{"formula": "Na2LiCr6O13", "sg": "C2/m", "xc": "PBE+U", "mean atomic volume [Å^3/atom]": 11.4}